First-principles data

Q: What does PBEsol on HSE06 geometries give for an Os-for-Ga substitution in GaP (charge 0, spin 1/2, about C3v symmetry, nucleus: P with 4 Ga at 2.36 Å, 5.88 Å from the atom with the most spin, mean of 3 alike) (remark: the isotropic part lacks core polarization; in a test radical the isotropic part was over 25% off the all-electron value)?
A: The ³¹P Fermi contact hyperfine constant is 54.5 MHz and the dipolar ³¹P hyperfine coupling T (A∥ = A$_{iso}$ + 2T) is 3.86 MHz.